DFT results

rhombohedral NaNbO₃ (space group R3c, #161) by HSE06@PBE → theoretical energy gap 4.8 eV; vs measured: NaNbO3 (perovskite, Pbcm): band gap = 3.3 eV
tetragonal SiS₂ by DFT (LDA) → low-frequency dielectric constant 8
TiIr2Al3 (space group P-3m1) by MACE-MPA-0 (machine-learned potential) → Hill shear modulus 59.99 GPa, E_VRH 158.2 GPa, elastic constant C11 247.8 GPa, elastic constant C12 97.89 GPa, elastic constant C13 87.48 GPa, elastic constant C33 265.8 GPa
monoclinic HfZr₄TiN₆ (space group Cm, #8), -1.2% biaxial strain in the (100) plane by MACE-MPA-0 (machine-learned potential) → atomic volume 12 Å3/atom
orthorhombic ordered Cd₀.₂₅Zn₀.₅Hg₀.₂₅Se₀.₅Te₀.₅ (space group Cmm2, #35) by PBEsol+D3(BJ) (remark: doubtful: the gap is so narrow that the bands may be crossed or inverted) → theoretical Eg^dir 0.103 eV
CuIn2Sn2 (space group C2/c), -1.5% uniaxial strain along [010] by DFT-PBE (remark: doubtful: the k-mesh, or the interpolation on it, may be too coarse) → density of states within about 0.2 eV of the Fermi energy 0.361 states/eV per atom
In3PSb2 (space group I4/mmm), at 1 GPa by DFT (LDA) → density of states within about 0.2 eV of the Fermi energy 0.551 states/eV per atom
tetragonal CsSr₂V₃O₁₀ (space group P4/mmm, #123) by PBE+U → maximum spin magnetic moment on a single atom 0.000 μ_B